DFT results

compound	space group	system	functional	theoretical smallest valence-to-conduction band separation at the same k-point [eV]	experiment
B1 lithium bromide	-	single point on the r2SCAN geometry	r²SCANh	6.49	band gap 7.9 eV
Cs5P5Se12	P-4	-	HSE06+D3	2.41	optical gap 2.17 eV (approximate absorption edge)